DFT results

PBE predicts that YSc<sub>2</sub>In<sub>2</sub>N<sub>5</sub> (Imm2, #44) (under uniaxial strain of +0.5% in the [100] direction) has a longest center-to-vertex distance in the In coordination polyhedron of 2.456 Å and a mean strain normal to the load axis of -0.112 %.